{"compound": "tetragonal ordered W₀.₇₅Mo₀.₂₅Cr", "space_group": "P4/mmm, no. 123", "method": "DFT (r2SCAN)", "interband ε2 (0.5 eV)": 32, "interband ε2 (0.75 eV)": 48, "interband ε2 (1 eV)": 56, "interband ε2 (1.25 eV)": 53, "interband ε2 (1.5 eV)": 35, "interband ε2 (2 eV)": 31}
{"compound": "hexagonal Mn₃Cu₄Ge₂", "space_group": "P6̄2m, no. 189", "method": "DFT (r2SCAN)", "interband ε2 (0.5 eV)": 62, "interband ε2 (0.75 eV)": 65, "interband ε2 (1 eV)": 48, "interband ε2 (1.25 eV)": 36, "interband ε2 (1.5 eV)": 28, "interband ε2 (2 eV)": 17}
{"compound": "orthorhombic Ta₄V₂Si₅", "space_group": "Ibam, no. 72", "method": "DFT (r2SCAN)", "interband ε2 (0.5 eV)": 76, "interband ε2 (0.75 eV)": 52, "interband ε2 (1 eV)": 37, "interband ε2 (1.25 eV)": 29, "interband ε2 (1.5 eV)": 25, "interband ε2 (2 eV)": 18}
{"compound": "YScRhPt", "space_group": "P4mm", "method": "DFT (r2SCAN)", "interband ε2 (3 eV)": 6.6, "interband ε2 (5 eV)": 12}
{"compound": "Sr2RhGe2", "space_group": "C2/m", "method": "DFT (r2SCAN)", "interband ε2 (0.5 eV)": 20, "interband ε2 (0.75 eV)": 17, "interband ε2 (1 eV)": 20, "interband ε2 (1.25 eV)": 18, "interband ε2 (1.5 eV)": 16, "interband ε2 (2 eV)": 14}
{"compound": "tetragonal LaPd₈Cu₄", "space_group": "I4/mmm, no. 139", "method": "DFT (r2SCAN)", "interband ε2 (3 eV)": 15, "interband ε2 (5 eV)": 5.6}
{"compound": "tetragonal Ti₄WAu₃", "space_group": "P4/mmm, no. 123", "method": "DFT (r2SCAN)", "interband ε2 (3 eV)": 12, "interband ε2 (5 eV)": 10}
{"compound": "orthorhombic CuAu₆Al", "space_group": "Cmmm, no. 65", "method": "DFT (r2SCAN)", "interband ε2 (0.5 eV)": 77, "interband ε2 (0.75 eV)": 66, "interband ε2 (1 eV)": 43, "interband ε2 (1.25 eV)": 17, "interband ε2 (1.5 eV)": 9.4, "interband ε2 (2 eV)": 10}
{"compound": "monoclinic Sr₅YSe₆", "space_group": "C2/m, no. 12", "method": "r2SCAN+rVV10", "interband ε2 (0.5 eV)": 1.3, "interband ε2 (0.75 eV)": 0.31, "interband ε2 (1 eV)": 0.08, "interband ε2 (1.25 eV)": 0.12, "interband ε2 (1.5 eV)": 0.22, "interband ε2 (2 eV)": 0.24}
{"compound": "tetragonal YRuPtSi₂", "space_group": "I4̄m2, no. 119", "method": "DFT (r2SCAN)", "interband ε2 (0.5 eV)": 29, "interband ε2 (0.75 eV)": 30, "interband ε2 (1 eV)": 30, "interband ε2 (1.25 eV)": 22, "interband ε2 (1.5 eV)": 20, "interband ε2 (2 eV)": 20}
{"compound": "tetragonal Y₅MgAl₄", "space_group": "P4/mmm, no. 123", "method": "DFT (r2SCAN)", "interband ε2 (0.5 eV)": 16, "interband ε2 (0.75 eV)": 13, "interband ε2 (1 eV)": 23, "interband ε2 (1.25 eV)": 30, "interband ε2 (1.5 eV)": 40, "interband ε2 (2 eV)": 27}
{"compound": "cubic ScFeZn₄", "space_group": "F4̄3m, no. 216", "method": "DFT (r2SCAN)", "interband ε2 (0.5 eV)": 67, "interband ε2 (0.75 eV)": 34, "interband ε2 (1 eV)": 50, "interband ε2 (1.25 eV)": 36, "interband ε2 (1.5 eV)": 34, "interband ε2 (2 eV)": 21}